Q: What does DFT-PBEsol give for TaNb₂C₂ (space group R3̄m, #166)?
A: The calculated band gap is 0.0 eV.

Task: estimate the rVV10 result for Pt₄S₃Se₃Te₂ (space group Cm, #8).
Answer: bulk modulus 52 GPa